DFT results

We ran DFT-r2SCAN on the (100) surface of GdCrO3 (space group Pnma) and found that its E_ads(H) on an anion is -0.25 eV.

When NiSc32Sb31 (space group Im-3m) is calculated with DFT-r2SCAN, the ρ_calc is 5.82 g/cm³, the energy relative to the most stable decomposition products is 448 meV atom⁻¹, the atomization energy per atom is 3.98 eV atom⁻¹ and the density of states at the Fermi level is 1.04 per eV per atom.

We ran DFT-r2SCAN on a neutral missing zinc atom in ZnPtTb2 (space group P21/m) (remark: 4f moments left out) and found that its change in total supercell magnetisation on introducing a vacancy is 0.00 Bohr magnetons.

We ran DD-r2SCANH with spin-orbit coupling on UY6O12 (space group R-3) and found that its minimum direct energy gap less the fundamental gap with the dielectric-dependent hybrid DD-r²SCANH is 0.03 eV.